## NiRuTeO6 in P-31c
r2SCAN+U results
Drude plasma energy ħΩ_p: 0.66 eV
root mean square (RMS) electron velocity on the Fermi surface: 1.44 ×10⁵ m/s
bulk resistivity × electron mean free path: 171 ×10⁻¹⁶ Ω m²
min. plasma freq.: 0.32 eV
Drude plasma energy (maximum over directions): 0.78 eV
ρ × λ (best axis): 126 ×10⁻¹⁶ Ω m²

## Hf2CoRh in No. 123
r2SCAN results
Drude plasma energy ħΩ_p: 4.26 eV
root mean square (RMS) electron velocity on the Fermi surface: 4.38 ×10⁵ m/s
bulk resistivity × electron mean free path: 12.8 ×10⁻¹⁶ Ω m²
min. plasma freq.: 2.16 eV
Drude plasma energy (maximum over directions): 4.99 eV
ρ × λ (best axis): 9.65 ×10⁻¹⁶ Ω m²

## Ba8PtGa2 in No. 12
r2SCAN+rVV10 results
Drude plasma energy ħΩ_p: 1.37 eV
root mean square (RMS) electron velocity on the Fermi surface: 2.41 ×10⁵ m/s
bulk resistivity × electron mean free path: 69.2 ×10⁻¹⁶ Ω m²
min. plasma freq.: 0.83 eV
Drude plasma energy (maximum over directions): 1.92 eV
ρ × λ (best axis): 39.7 ×10⁻¹⁶ Ω m²

## La2Ag3Al5 in No. 115
r2SCAN results
Drude plasma energy ħΩ_p: 3.70 eV
root mean square (RMS) electron velocity on the Fermi surface: 4.54 ×10⁵ m/s
bulk resistivity × electron mean free path: 17.9 ×10⁻¹⁶ Ω m²
min. plasma freq.: 3.00 eV
Drude plasma energy (maximum over directions): 4.01 eV
ρ × λ (best axis): 15.5 ×10⁻¹⁶ Ω m²

## La3Pd4Ge2 in No. 12
r2SCAN results
Drude plasma energy ħΩ_p: 2.70 eV
root mean square (RMS) electron velocity on the Fermi surface: 3.11 ×10⁵ m/s
bulk resistivity × electron mean free path: 25.3 ×10⁻¹⁶ Ω m²
min. plasma freq.: 1.67 eV
Drude plasma energy (maximum over directions): 3.12 eV
ρ × λ (best axis): 19.6 ×10⁻¹⁶ Ω m²

## BaHfAu2Ga2 in P-6m2
r2SCAN results
Drude plasma energy ħΩ_p: 3.24 eV
root mean square (RMS) electron velocity on the Fermi surface: 4.06 ×10⁵ m/s
bulk resistivity × electron mean free path: 25.1 ×10⁻¹⁶ Ω m²
min. plasma freq.: 1.89 eV
Drude plasma energy (maximum over directions): 3.74 eV
ρ × λ (best axis): 22.1 ×10⁻¹⁶ Ω m²

## BaIrGa in No. 129
r2SCAN+rVV10 results
Drude plasma energy ħΩ_p: 0.59 eV
root mean square (RMS) electron velocity on the Fermi surface: 2.21 ×10⁵ m/s
bulk resistivity × electron mean free path: 352 ×10⁻¹⁶ Ω m²
min. plasma freq.: 0.41 eV
Drude plasma energy (maximum over directions): 0.66 eV
ρ × λ (best axis): 293 ×10⁻¹⁶ Ω m²

## Cu3AsSeS3 in No. 8
r2SCAN results
Drude plasma energy ħΩ_p: 0.81 eV
root mean square (RMS) electron velocity on the Fermi surface: 2.36 ×10⁵ m/s
bulk resistivity × electron mean free path: 189 ×10⁻¹⁶ Ω m²
min. plasma freq.: 0.77 eV
Drude plasma energy (maximum over directions): 0.84 eV
ρ × λ (best axis): 177 ×10⁻¹⁶ Ω m²

## C1b MnAuSb
r2SCAN results
Drude plasma energy ħΩ_p: 0.96 eV
root mean square (RMS) electron velocity on the Fermi surface: 3.58 ×10⁵ m/s
bulk resistivity × electron mean free path: 201 ×10⁻¹⁶ Ω m²

## Pd4Pt2Au3 in C2/m
r2SCAN results
Drude plasma energy ħΩ_p: 4.61 eV
root mean square (RMS) electron velocity on the Fermi surface: 3.69 ×10⁵ m/s
bulk resistivity × electron mean free path: 10.8 ×10⁻¹⁶ Ω m²
min. plasma freq.: 3.92 eV
Drude plasma energy (maximum over directions): 4.97 eV
ρ × λ (best axis): 9.38 ×10⁻¹⁶ Ω m²

## Cu4Al in I4/m
r2SCAN results
Drude plasma energy ħΩ_p: 8.55 eV
root mean square (RMS) electron velocity on the Fermi surface: 11.0 ×10⁵ m/s
bulk resistivity × electron mean free path: 7.67 ×10⁻¹⁶ Ω m²
min. plasma freq.: 8.54 eV
Drude plasma energy (maximum over directions): 8.56 eV
ρ × λ (best axis): 7.67 ×10⁻¹⁶ Ω m²

## Y3Mg7 in No. 12
r2SCAN results
Drude plasma energy ħΩ_p: 3.04 eV
root mean square (RMS) electron velocity on the Fermi surface: 3.80 ×10⁵ m/s
bulk resistivity × electron mean free path: 22.3 ×10⁻¹⁶ Ω m²
min. plasma freq.: 2.51 eV
Drude plasma energy (maximum over directions): 3.43 eV
ρ × λ (best axis): 18.6 ×10⁻¹⁶ Ω m²

## Ca2Mg3Ga2 in No. 12
r2SCAN results
Drude plasma energy ħΩ_p: 4.34 eV
root mean square (RMS) electron velocity on the Fermi surface: 6.38 ×10⁵ m/s
bulk resistivity × electron mean free path: 17.8 ×10⁻¹⁶ Ω m²
min. plasma freq.: 2.68 eV
Drude plasma energy (maximum over directions): 5.18 eV
ρ × λ (best axis): 14.1 ×10⁻¹⁶ Ω m²

## Co3Ir in I4/mmm
r2SCAN results
Drude plasma energy ħΩ_p: 6.33 eV
root mean square (RMS) electron velocity on the Fermi surface: 5.10 ×10⁵ m/s
bulk resistivity × electron mean free path: 7.17 ×10⁻¹⁶ Ω m²
min. plasma freq.: 6.03 eV
Drude plasma energy (maximum over directions): 6.48 eV
ρ × λ (best axis): 6.85 ×10⁻¹⁶ Ω m²

## Ba3Mg7Pt4 in C2/m
r2SCAN results
Drude plasma energy ħΩ_p: 3.08 eV
root mean square (RMS) electron velocity on the Fermi surface: 4.70 ×10⁵ m/s
bulk resistivity × electron mean free path: 26.1 ×10⁻¹⁶ Ω m²
min. plasma freq.: 2.62 eV
Drude plasma energy (maximum over directions): 3.39 eV
ρ × λ (best axis): 21.7 ×10⁻¹⁶ Ω m²

## La8Ge3AsTe4 in No. 166
r2SCAN+rVV10 results
Drude plasma energy ħΩ_p: 2.34 eV
root mean square (RMS) electron velocity on the Fermi surface: 5.70 ×10⁵ m/s
bulk resistivity × electron mean free path: 51.6 ×10⁻¹⁶ Ω m²
min. plasma freq.: 2.26 eV
Drude plasma energy (maximum over directions): 2.37 eV
ρ × λ (best axis): 50.4 ×10⁻¹⁶ Ω m²

## ScVFe2 in No. 123
r2SCAN results
Drude plasma energy ħΩ_p: 4.70 eV
root mean square (RMS) electron velocity on the Fermi surface: 3.93 ×10⁵ m/s
bulk resistivity × electron mean free path: 9.87 ×10⁻¹⁶ Ω m²
min. plasma freq.: 4.25 eV
Drude plasma energy (maximum over directions): 4.91 eV
ρ × λ (best axis): 8.79 ×10⁻¹⁶ Ω m²

## Ti4Nb3Bi in No. 123
r2SCAN results
Drude plasma energy ħΩ_p: 2.56 eV
root mean square (RMS) electron velocity on the Fermi surface: 2.45 ×10⁵ m/s
bulk resistivity × electron mean free path: 20.7 ×10⁻¹⁶ Ω m²
min. plasma freq.: 2.44 eV
Drude plasma energy (maximum over directions): 2.62 eV
ρ × λ (best axis): 19.8 ×10⁻¹⁶ Ω m²

## Lu4Ru7Ge6 in No. 229
r2SCAN results
Drude plasma energy ħΩ_p: 2.23 eV
root mean square (RMS) electron velocity on the Fermi surface: 2.22 ×10⁵ m/s
bulk resistivity × electron mean free path: 25.2 ×10⁻¹⁶ Ω m²

## SrAuAl4Ge2 in R-3m
r2SCAN results
Drude plasma energy ħΩ_p: 3.34 eV
root mean square (RMS) electron velocity on the Fermi surface: 7.50 ×10⁵ m/s
bulk resistivity × electron mean free path: 34.7 ×10⁻¹⁶ Ω m²
min. plasma freq.: 2.65 eV
Drude plasma energy (maximum over directions): 3.64 eV
ρ × λ (best axis): 28.8 ×10⁻¹⁶ Ω m²

## Ba2Mg2Zn15 in No. 166
r2SCAN results
Drude plasma energy ħΩ_p: 3.71 eV
root mean square (RMS) electron velocity on the Fermi surface: 4.96 ×10⁵ m/s
bulk resistivity × electron mean free path: 19.5 ×10⁻¹⁶ Ω m²
min. plasma freq.: 3.71 eV
Drude plasma energy (maximum over directions): 3.72 eV
ρ × λ (best axis): 19.2 ×10⁻¹⁶ Ω m²

## HfNiIr2 in No. 123
r2SCAN results
Drude plasma energy ħΩ_p: 5.23 eV
root mean square (RMS) electron velocity on the Fermi surface: 4.93 ×10⁵ m/s
bulk resistivity × electron mean free path: 9.58 ×10⁻¹⁶ Ω m²
min. plasma freq.: 4.41 eV
Drude plasma energy (maximum over directions): 5.59 eV
ρ × λ (best axis): 8.54 ×10⁻¹⁶ Ω m²

## Rh3GeBi2 in No. 36
r2SCAN results
Drude plasma energy ħΩ_p: 2.72 eV
root mean square (RMS) electron velocity on the Fermi surface: 3.27 ×10⁵ m/s
bulk resistivity × electron mean free path: 23.6 ×10⁻¹⁶ Ω m²
min. plasma freq.: 2.44 eV
Drude plasma energy (maximum over directions): 3.20 eV
ρ × λ (best axis): 18.4 ×10⁻¹⁶ Ω m²

## MgFe4Sn6 in No. 121
r2SCAN results
Drude plasma energy ħΩ_p: 2.00 eV
root mean square (RMS) electron velocity on the Fermi surface: 2.73 ×10⁵ m/s
bulk resistivity × electron mean free path: 35.9 ×10⁻¹⁶ Ω m²
min. plasma freq.: 1.58 eV
Drude plasma energy (maximum over directions): 2.18 eV
ρ × λ (best axis): 30.8 ×10⁻¹⁶ Ω m²